Calculated properties

| crystal | symmetry | system | method | result |
|---|---|---|---|---|
| Ba₃Mg₃CdAu₄ | Cm | - | DFT-PBEsol | ΔHf -0.57 eV per atom |
| BaCuGa₂ (001) | Cmcm | 10.6-Å-thick slab | r²SCAN+D3(BJ)-ATM | near-Fermi-level density of states (DOS, window half-width ≈ 0.2 eV) 0.536 states/eV per atom |